| Formula | Space group | Case | Functional | Remark | Result |
|---|---|---|---|---|---|
| Ru-substituting Ti at the [001] symmetric tilt Σ5 (310) grain boundary in CsCl-type RuAl | - | one solute atom per 0.84 nm² | GGA-PBEsol | not checked against measurements | impurity segregation energy at the most favourable site with respect to a substitutional lattice site in bulk RuAl (negative = exothermic) -1.55 eV |
| amorphous oxide with a metal composition of In:Ga:Zn = 4:1:1 | - | Zn atom (bonded to 4 O; 3.21 Å from the defect) at an O vacancy (charge +2; the missing O was bonded to 3 In and 1 Zn; nearest metals In at 2.4 Å, In at 2.4 Å, In at 2.5 Å, Zn at 2.5 Å and Zn at 3.2 Å) | r²SCAN | such values missed their lab check; a learned potential made the glass | ⁶⁷Zn quadrupole coupling constant (C_Q) -13.8 MHz; asymmetry parameter of the nuclear quadrupole interaction 0.77 |
| Cl atom loss from gaseous POCl to form PO | - | - | PBE0-D3(BJ)//ωB97X-D3(BJ) | not checked against measurements | dissociation energy at 0 K 3.80 eV |
| amorphous oxide with a metal composition of In:Ga:Zn = 1:3:6 | - | Zn atom (neighbours O at 1.90 and 1.92 Å; nearest metal Zn at 2.83 Å; 1.67 Å from the defect) with the most spin in its sphere at an O vacancy (charge +1; the missing O was bonded to 1 Ga and 3 Zn; nearest metals Zn at 1.7 Å, Zn at 1.7 Å, Zn at 2.5 Å, Ga at 2.8 Å and Zn at 3.1 Å) | r²SCAN | a learned potential made the glass; this form is never the stable one in HSE06 | s-orbital spin population in the atom's PAW sphere 0.098 electrons; on-site p spin magnetisation within the PAW radius 0.061 electrons; d-orbital spin population in the atom's PAW sphere 0.003 electrons |
| abstraction reaction BCl3 + CH3 → BCl2 + CH3Cl in the gas phase | - | - | PBE0-D3(BJ)//ωB97X-D3(BJ) | the same calculation in ωB97M-V missed its lab check on activation energies; the saddle lies below the separated products | enthalpic barrier at 298 K from infinitely separated reactants along the doublet reaction path 121.1 kJ mol⁻¹ |
| alpha-quartz silicon(IV) oxide | - | carbon-boron pair (C_O–B_Si), charge 0, spin 1/2, about C1 symmetry, nucleus: O with 1 B at 1.36 Å and 1 Si at 1.62 Å, 2.55 Å from the atom with the most spin | HSE | - | spin-up minus spin-down p occupation in the atom's PAW sphere 0.014 electrons |
| gas-phase reaction Hf(CH3)2Cp2 → Hf(cyclo[CCHCHCHCH])(CH3)Cp + CH4 | - | - | r2SCAN-D4//PBE0-D3(BJ) | not checked against measurements | ΔH_rxn at 298 K 219.4 kJ mol⁻¹ |
| ordered Hf0.5Zr0.5O2 | Pc, #7 | hydrogen interstitial, polar orthorhombic phase, Hf and Zr in alternate (001) planes, charge +1, atom: O with 1 H at 0.98 Å, 2 Hf at 2.16 to 2.26 Å and 1 Zr at 2.35 Å, 1.0 Å from the defect | r2SCAN ΔSCF | such values missed their lab check | O 1s binding energy shift with respect to the corresponding site in the pristine bulk 2.56 eV; O 1s core-level shift with respect to the site-averaged pristine bulk value 2.34 eV; O 1s initial-state CLS vs. the equivalent site in defect-free bulk 1.85 eV; screening contribution to the O 1s binding-energy shift with respect to the corresponding site in the pristine crystal 0.71 eV |